Simulation summary

| formula | symmetry | case | theory | remark | result | experimental value |
|---|---|---|---|---|---|---|
| calcium gallium phosphide Ca3Ga2P4 | C2/c | - | Boltzmann equation in r2SCAN | - | off-diagonal fraction κOD/κL at 300 K (BTE, r2SCAN) 13.49 %; r2SCAN Boltzmann-transport lattice thermal conductivity anisotropy (highest/lowest direction) at 300 K 1.31; lowest directional κL at 300 K (r2SCAN, phonon BTE) 1.78 W/m-K; mean ratio of phonon line width to phonon frequency at 300 K (DFT-BTE, r2SCAN) 2.82 %; average lattice thermal conductivity at 300 K (r2SCAN) 2.12 W/m-K | - |
| Sc3Sb2Se | Immm | - | Eliashberg theory (on r2SCAN's linear response, with PBEsol's spin-orbit correction) | - | Sommerfeld coefficient γ (r2SCAN, SOC-corrected where applicable) 6.28 mJ/(mol K²); anisotropic Migdal–Eliashberg critical temperature Tc (r²SCAN, SOC-corrected where applicable) 0.0 K; electron-phonon coupling parameter λel-ph 0.23; isotropic Eliashberg Tc (r2SCAN, SOC-corrected where applicable) 0.0 K; λ × mean-squared phonon energy from r2SCAN (SOC correction included, if any) 99 meV²; logarithmic average phonon frequency ω_log 18.2 meV | - |
| zirconium oxide Zr3O | Cmmm | (130) facet | r²SCAN | - | electron work function 4.22 eV | - |
| Sc3TeSe3 | I4_132 | - | r²SCAN | - | absolute reflectance anisotropy between polarizations at 633 nm 0 points; avg. imaginary dielectric constant from band-to-band transitions (800–2500 nm) 1.7; mean absorption cross section per unit volume of a small sphere in water at wavelengths from 700 to 1350 nm 4.2 μm² per μm³; mean absorption cross section per unit volume of a small sphere in water at wavelengths from 400 to 700 nm 7.7 μm² per μm³ | - |
| samarium niobium boride SmNbB4 | P6/mmm | (11-24) facet | r²SCAN | - | electron work function 3.43 eV | - |
| Ca5Ni2Sb | I4/mcm | - | r²SCAN | - | density 3.38 g/cm3; energy above the convex hull of competing phases 53 meV atom⁻¹; cohesive energy 3.19 eV per atom; electronic density of states at the Fermi level N(EF) 0.51 per eV per atom | - |
| intermetallic Sc3PdGa3 | Cmcm | - | r²SCAN | - | density 5.69 g/cm3; energy above the convex hull of competing phases 61 meV atom⁻¹; cohesive energy 4.24 eV per atom; electronic density of states at the Fermi level N(EF) 0.68 per eV per atom | - |
| potassium copper oxide KCuO | I4/mmm | - | r²SCAN | - | electronic part of the relative permittivity (εel) 3.68; wavenumber of the lowest optical phonon at the Γ point 61 cm-1; top of the phonon spectrum at Γ with the LO–TO correction applied 637 cm-1; ω_min of the polar optical modes 114 cm-1; birefringence Δn at zero frequency 0.278 | - |
| Ba4Zr3TiO12 | P4/mmm | - | G0W0@r2SCAN | or more | electron effective mass m* from one-shot GW along the axis of largest mass 50 m₀ | - |
| Sc8As4S3 | C2/m | - | r²SCAN | - | electrical resistivity due to phonon scattering at 300 K in the direction of highest conductivity, calculated with r²SCAN 42.42 μΩ·cm | - |
| bismuth manganese indium oxide BiMnInO5 | Pbam | (201) facet | r2SCAN+U | - | γ_surf 0.84 J/m² | - |
| Al2GaNa4Si3O12Br | Cc | - | r²SCAN | - | average volume per atom 15.6 Å³/atom | - |
| Pt6AuSb | Fm-3m | - | rev-vdW-DF2 | - | average volume per atom 16.3 Å³/atom | - |
| intermetallic Sc2Ni3Be (11-22) surface | P6_3/mmc | no spin | r²SCAN | - | electron work function 3.74 eV | - |
| In2TeSe4 | I4/m | - | derived from AMSET without the carriers' screening of phonons (r2SCAN's bands fitted to HSE06's, with spin-orbit coupling), and from the phonons' Boltzmann equation (r2SCAN+rVV10) | - | peak dimensionless figure of merit for electron carriers at 300 K with the calculated phonon thermal conductivity κph 0.076 | - |
| Ga4P3N | Amm2 | (111) surface | r2SCAN+rVV10 | - | γ_surf 1.01 J/m² | - |
| intermetallic Sc2Au3Ga5 | Ibam | - | r²SCAN | - | shear modulus μ 22 GPa; tensile modulus 62 GPa | - |
| magnesium titanium nitride MgTiN2 | R-3m | - | r²SCAN | - | formation energy from the elements -1.56 eV per atom | - |
| SbAs3Se6 | P-1 | temperature: 300 | r2SCAN+rVV10 | - | phonon thermal conductivity κph in the direction where it is highest, from the Boltzmann equation with r2SCAN at 300 K 2.70 W/m-K; κL (avg., isotopically pure, 300 K, r2SCAN-BTE) 1.68 W/m-K; four-phonon contribution to the total scattering rate of heat-carrying phonons at 300 K (BTE, r2SCAN) 8.0 %; κ-weighted median phonon MFP (r2SCAN, BTE, 300 K) 22.2 nm; κph,a (300 K, r2SCAN BTE) 1.60 W/m-K; b-axis κl at T = 300 K obtained by solving the BTE with the r²SCAN functional 0.67 W/m-K | - |
| AlCdSbTe | R3m | - | HSE06 | - | calculated minimum direct band gap 1.70 eV; calculated fundamental gap including spin–orbit effects 1.45 eV; density 5.05 g/cm3; energy above the convex hull of competing phases 21 meV atom⁻¹ | - |
| titanium tin oxide Ti2SnO6 | P4_2/mnm | - | r2SCANh, of the electrons alone, at long wavelengths | - | refractive index anisotropy (Δn) 0.136; refractive index 2.316 | - |
| spinel CdY2Se4 | Fd-3m | temperature: 300, grain: 50, mass of: Cd, mass: 24.3 | Boltzmann equation in r2SCAN+rVV10, with Cd's mass set to 24.3 | - | share of κ_lat due to interband phonon tunnelling at 300 K (r2SCAN, Boltzmann equation, mass substitution on one element) 4.47 %; four-phonon scattering fraction for heat-carrying modes at 300 K from the Boltzmann transport equation with r2SCAN and an altered atomic mass for one element 12.0 %; phonon mean free path at 50% cumulative lattice thermal conductivity at 300 K (BTE, r2SCAN, one element's mass changed) 78.8 nm; lattice thermal conductivity along the a axis at 300 K from the Boltzmann transport equation in r2SCAN with the atomic mass of one element changed 4.81 W/m-K; κl,b (300 K, BTE, r2SCAN, mass substitution on one element) 4.81 W/m-K; κph ∥ c (300 K, phonon BTE, DFT-r2SCAN, modified mass for one element) 4.81 W/m-K | - |
| yttrium tin telluride Y10Sn3Te3 | P-62m | - | r2SCAN+rVV10 | - | density 6.13 g/cm3; energy above the convex hull of competing phases 28 meV atom⁻¹; cohesive energy 4.86 eV per atom; electronic density of states at the Fermi level N(EF) 0.55 per eV per atom | - |
| intermetallic Nb3Mo3AlSn | Pmm2 | - | r2SCAN+rVV10 | - | shear modulus μ 99 GPa; tensile modulus 256 GPa | - |
| ThSiO4 | I41/amd | - | r²SCAN | - | bulk elastic modulus 177 GPa | - |
| rock-salt scandium monoarsenide | Fm-3m | - | r²SCAN | - | phonon-limited resistivity at 300 K along the most conductive direction (r2SCAN, with any spin-orbit correction) 18.33 μΩ·cm; ρph(300 K) × density 88.9 μΩ cm g/cm³ | - |
| cesium rubidium oxide Cs2Rb2O | Pbam | (021) facet | r2SCAN+rVV10 | perhaps lowered by a distortion | γ_surf 0.09 J/m² | - |
| lanthanum aluminum telluride La3AlTe6 | Cmc2_1 | - | r2SCAN+rVV10 | - | shear modulus μ 18 GPa; tensile modulus 47 GPa | - |
| iron titanium trioxide | P-1 | - | r2SCAN+U | - | density 4.74 g/cm3; energy above the convex hull of competing phases -15 meV atom⁻¹ | FeTiO3 (ilmenite, R-3): density = 4.7 g/cm³ |
| gadolinium scandium oxide Gd3ScO6 | Cmc2_1 | - | r2SCAN+rVV10 | the magnetic order is undecided | maximum local magnetic moment 6.86 Bohr magnetons; saturation magnetization 0.00 T; FM stabilisation energy against the most favourable competing order -4 meV per magnetic atom | - |
| delafossite copper aluminum dioxide | R-3m | - | an optimally tuned hybrid (PBE-based) | - | SR exact-exchange weight from optimal tuning 26.0 %; mean-square spread of the Wannier orbital chosen for optimal tuning 0.91 Å² | - |
| orthorhombic lanthanum gallium oxide | - | temperature: 300 | Boltzmann equation in the hybrid HSE06 | - | mean phonon thermal conductivity at 300 K from Boltzmann transport with the HSE06 hybrid functional 5.01 W/m-K; LTC in the most thermally resistive direction at 300 K from the phonon Boltzmann equation at the HSE06 level 4.47 W/m-K; max/min LTC anisotropy at 300 K (DFT-HSE06 + BTE) 1.27; phonon ⟨Γ/ω⟩ at 300 K (HSE06, BTE) 3.09 %; relative coherence contribution to the lattice thermal conductivity at 300 K (BTE, HSE06) 11.72 % | - |